First-principles data

- AgAlO2 (P63/mmc), interstitial Al: r2SCAN with HSE06 band edges (remark: further charges may be stable) emission FWHM at 300 K for electron capture in charge state +2 0.41 eV
- monoclinic RhAs2 (P21/c), Ge_As defect, on the 4e position, fractional coordinates 0.16, 0.13, 0.82: r2SCAN with HSE06 band edges acceptor ionization energy (0/−1) 0.01 eV, (0/−1) CTL below the CBM 0.72 eV
- Sb2Se3 (P21/c), (11-2) surface, ending in Se over Se (out of SbSe), half a plane of Se, Sb (out of SbSe) and Sb: r2SCAN+rVV10 γ_surf 0.3 J m⁻²
- monoclinic Sr2AlGeP (P21/m), La_Sr defect, 2e site at (0.23, 0.25, 0.96), most favorable growth conditions for the defect: r2SCAN+rVV10 with HSE06 band edges formation energy at the VBM for charge state +1 -0.14 eV, formation energy at the VBM for charge state 0 0.53 eV